We ran r²SCAN + SOC + Boltzmann transport with a constant mean free path on Rh2Ge (Pnma, No. 62) (structure optimized with r2SCAN, axes chosen so that c > a > b) (remark: not checked against measurements) and found that its orbital contribution to the transverse MR ratio (3-axis avg., B·λ = 100 T·nm) is 2.8 %, its orbital contribution to the transverse MR ratio (3-axis avg., B·λ = 1000 T·nm) is 68 %, its orbital contribution to the longitudinal magnetoresistance at Bλ = 100 T nm, averaged over x, y and z is 0.97 % and its orbital contribution to the longitudinal magnetoresistance at Bλ = 1000 T nm, averaged over x, y and z is 18 %. We ran r²SCAN + Boltzmann transport with a constant mean free path on Mo2RuB2 (Pnnm, No. 58) (at the r2SCAN equilibrium geometry, lattice constants ordered c < a < b) (remark: not checked against measurements) and found that its orbital contribution to the transverse MR ratio (3-axis avg., B·λ = 100 T·nm) is 3.9 %, its orbital contribution to the transverse MR ratio (3-axis avg., B·λ = 1000 T·nm) is 76 %, its orbital contribution to the longitudinal magnetoresistance at Bλ = 100 T nm, averaged over x, y and z is 2.1 % and its orbital contribution to the longitudinal magnetoresistance at Bλ = 1000 T nm, averaged over x, y and z is 29 %.